Calculated properties

With r2SCAN meta-GGA, we obtain for BeSr$_{3}$O$_{4}$ (R-3c) a shear modulus of 51 GPa and a Young's modulus of 128 GPa.